DFT (PBEsol) run on iridium germanide (IrGe), slab cut parallel to the (001) plane, thickness ≈ 9 Å finished: calculated band gap = 0.0 eV